Simulation summary

formula & system & functional & remark & result \\
\hline
Ir(111), with a quarter layer of O in fcc hollows (2×2), after adsorbing 3.9 Cl per nm² & reaction 1/2 Cl2(g) → Cl(surface), 1.02 nm² cell & r2SCAN+rVV10 & this method missed its lab check & mean reaction energy (from zero up to this coverage) -1.73 eV \\
initially bare Al(100), after adsorbing 0.8 F per nm² & reaction 1/2 F2(g) → F(surface), 1.27 nm² cell & r2SCAN+rVV10 & this method missed its lab check & mean reaction energy (from zero up to this coverage) -4.39 eV \\
initially bare β-Si3N4(10-10), after replacing 2.3 N per nm² by 3 F each & reaction N(surface) + 3 HF(g) → 3 F(surface) + NH3(g), 1.32 nm² cell & rev-vdW-DF2//r2SCAN+rVV10 & not checked against measurements; a rebuilt layer, which a real surface needn't reach & mean reaction energy (from zero up to this coverage) -6.96 eV; mean reaction energy (from 1.5 per nm² up to this coverage) -6.34 eV \\
hydroxylated bixbyite In2O3(111), with 3.4 bridging OH per nm², after adsorbing 4.5 HCl per nm² & reaction HCl(g) → HCl(surface, split or whole), 1.78 nm² cell & RPBE//r2SCAN+rVV10 & not checked against measurements; a rebuilt layer, which a real surface needn't reach & mean reaction energy (from zero up to this coverage) -0.83 eV; mean reaction energy (from 3.4 per nm² up to this coverage) -0.48 eV \\
TiN(111), with a full layer of O in the places of the next N, after adsorbing 9.7 Cl per nm² & reaction 1/2 Cl2(g) → Cl(surface), 0.93 nm² cell & RPBE//r2SCAN+rVV10 & not checked against measurements; a rebuilt layer, which a real surface needn't reach & mean reaction energy (from zero up to this coverage) -1.13 eV; mean reaction energy (from 6.5 per nm² up to this coverage) -0.61 eV \\
HCl-treated amorphous HfO2 with 3.3 HCl/nm² adsorbed on a surface that started with 6.7 OH/nm² & reaction HCl(g) → HCl(surface, split or whole), 1.20 nm² cell & HSE06//r2SCAN+rVV10 & not checked against measurements; a rebuilt layer, which a real surface needn't reach; one patch of a glass that a learned potential made & mean reaction energy (from zero up to this coverage) -1.12 eV; mean reaction energy (from 1.7 per nm² up to this coverage) -1.02 eV \\
Ag(111) + 1.2 I/nm² (adsorbed on the bare surface) & reaction I(g) → I(surface), 0.86 nm² cell & rev-vdW-DF2//r2SCAN+rVV10 & r2SCAN+rVV10 missed its lab check & mean reaction energy (from zero up to this coverage) -2.60 eV \\
O adsorbed on clean RuAl(110), coverage 8.0 nm⁻² & reaction H2O(g) → O(surface) + H2(g), 1.00 nm² cell & rev-vdW-DF2//r2SCAN+rVV10 & r2SCAN+rVV10 missed its lab check; a rebuilt layer, which a real surface needn't reach; r2SCAN+rVV10's magnetism here may be an artefact & mean reaction energy (from zero up to this coverage) -1.24 eV \\
initially bare α-MoO3(010), after replacing 10.8 O per nm² by 2 F each & reaction O(surface) + F2(g) → 2 F(surface) + 1/2 O2(g), 1.29 nm² cell & RPBE//r2SCAN+rVV10 & not checked against measurements; a rebuilt layer, which a real surface needn't reach; the slab may be too thin & mean reaction energy (from zero up to this coverage) -3.51 eV \\
monolayer MoS2, after replacing 0.7 S per nm² by O & reaction S(surface) + H2O(g) → O(surface) + H2S(g), 1.40 nm² cell & rev-vdW-DF2//r2SCAN+rVV10 & not checked against measurements & mean reaction energy (from zero up to this coverage) 1.11 eV \\
hydroxylated rutile SnO2(110), with 4.7 terminal OH and 4.7 bridging OH per nm², after replacing 2.3 OH per nm² by F & reaction OH(surface) + HF(g) → F(surface) + H2O(g), 1.29 nm² cell & HSE06//r2SCAN+rVV10 & not checked against measurements; sensitive to the slab's thickness & mean reaction energy (from zero up to this coverage) -0.25 eV; mean reaction energy (from 0.8 per nm² up to this coverage) -0.26 eV \\
GaN(0001) having three Ga–OH and one Ga–H2O per four top-layer Ga atoms, with 2.9 Ga–OH per nm² then converted to Ga–Br & reaction OH(surface) + HBr(g) → Br(surface) + H2O(g), 1.05 nm² cell & RPBE//r2SCAN+rVV10 & not checked against measurements; a rebuilt layer, which a real surface needn't reach; the polar slab has an unscreened field; the starting surface has a lower form & mean reaction energy (from zero up to this coverage) -0.64 eV; mean reaction energy (from 1.0 per nm² up to this coverage) -0.70 eV \\
rearranged form of fluorinated monoclinic ZrO2(-111), with F, after replacing 4.5 O per nm² by 2 F each & reaction O(surface) + 2 HF(g) → 2 F(surface) + H2O(g), 1.33 nm² cell & RPBE//r2SCAN+rVV10 & not checked against measurements; a rebuilt layer, which a real surface needn't reach & mean reaction energy (from zero up to this coverage) -0.96 eV; mean reaction energy (from 3.0 per nm² up to this coverage) -0.97 eV \\
MgO(100) slab with 5.7 HCl per nm² adsorbed on its originally bare surface & reaction HCl(g) → HCl(surface, split or whole), 1.41 nm² cell & HSE06//r2SCAN+rVV10 & not checked against measurements; a rebuilt layer, which a real surface needn't reach & mean reaction energy (from zero up to this coverage) -1.16 eV; mean reaction energy (from 2.8 per nm² up to this coverage) -1.06 eV \\
TiO2 (anatase) (101) surface, clean before treatment, with O loss of 2.6 atoms/nm² compensated by 2 Br per lost O & reaction O(surface) + Br2(g) → 2 Br(surface) + 1/2 O2(g), 1.16 nm² cell & HSE06//r2SCAN+rVV10 & not checked against measurements & mean reaction energy (from zero up to this coverage) 0.83 eV \\
reorganized amorphous SiO2 surface with OH termination after HF adsorption to a coverage of 4.1 nm⁻² & reaction HF(g) → HF(surface, split or whole), 1.45 nm² cell & r2SCAN+rVV10 & not checked against measurements; a rebuilt layer, which a real surface needn't reach; one patch of a glass that a learned potential made & mean reaction energy (from zero up to this coverage) -0.96 eV; mean reaction energy (from 2.8 per nm² up to this coverage) -0.84 eV \\